r²SCAN gives the (11-20) face of Au-Ag-Cu-In compound AuAgCuIn (space group #156) (4.5 Å thick film) a mean distance to the nearest neighbour of 2.607 Å, a distance between the film's outermost nuclei of 3.774 Å and a shortest distance between two atoms of 2.372 Å. rVV10 gives GeSbTe3 (space group #11) an energy of formation of -0.07 eV per atom.